Simulation summary

Within SevenNet-l3i5 (machine-learned potential), I substituting for S (4-fold site) in V3S4 in P63/m (1 in 16) is found to have a substitution energy of 1.53 eV.
Within r2SCAN meta-GGA, In substituting for Cu in Cu in Fm-3m (1 in 27) (remark: doubtful) is found to have a substitution energy of 0.29 eV.
Within vdW-DF-cx, Ga substituting for In (14-fold site) in Ca4MgIn3 in R-3m (1 in 12) (remark: doubtful: it includes the strain energy of another functional's geometry) is found to have a substitution energy of 0.17 eV.
Sn substituting for Nb in NbS in P-3m1 (1 in 18) was studied in r2SCAN+D3(BJ)-ATM+SOC (remark: doubtful: it includes the strain energy of another functional's geometry), where its substitution energy equals 3.36 eV.
Phosphorus substituting for boron (P_B) in CrB-type NbB (1 in 14) was studied in HSE06 hybrid DFT, where its substitution energy equals 0.77 eV.
Within AM05, Ru substituting for Ir in Ti5TaIr2 in P-4m2 (1 in 8) (remark: doubtful: it includes the strain energy of another functional's geometry) is found to have a substitution energy of 1.25 eV.
Te substituting for I in AgCu2I4 in I-4 (1 in 20) was studied in PET-OMat-S (machine-learned potential), where its substitution energy equals 0.97 eV.
Within AM05, indium substituting for aluminum (In_Al) (next to 4 As) in GaAl3P2As2 in No. 115 (1 in 12) is found to have a substitution energy of 0.56 eV.